DFT results

BN [F-43m], Mn on B's site, charge 0, spin 2, about D2d symmetry by PBEsol on HSE06 geometries (remark: the ground state is unsure) => N↑ − N↓ summed over all B atoms 0.26 electrons, N↑ − N↓ summed over all Mn atoms 3.25 electrons, N↑ − N↓ summed over all N atoms 0.49 electrons